{"formula": "orthorhombic Al-Ni compound Al₃Ni", "sg": "Pnma, #62", "case": "Ni-rich by 0.2 at.%", "xc": "r2SCAN + dilute-defect thermodynamics", "remark": "this method missed its lab check on diffusion in compounds; a lower path may exist", "Q_eff (Ni vacancy, ∥ c, 300 °C), formation plus migration [eV]": 4.68, "Arrhenius activation energy of Dc for the Al antisite-vacancy pair at 300 °C, including defect formation and migration [eV]": 7.63, "Arrhenius activation energy of Dc for the Ni antisite-vacancy pair at 300 °C, including defect formation and migration [eV]": 2.28}
{"formula": "NiSi", "sg": "Pnma", "case": "0.2 at.% excess Ni", "xc": "r2SCAN + dilute-defect thermodynamics", "remark": "this method missed its lab check on diffusion in compounds; a lower path may exist", "effective Arrhenius activation energy at 300 °C for vacancy-mechanism diffusion along [010] via V_Ni, vacancy formation included [eV]": 4.34, "apparent b-axis diffusion activation energy at 300 °C, Si antisite–vacancy complex mechanism, formation plus migration [eV]": 8.20}